DFT results

ordered HgS0.5Se0.25Te0.25 (R3m) was studied in Stillinger-Weber (force field), where its volume equals 27.7 Å³/atom.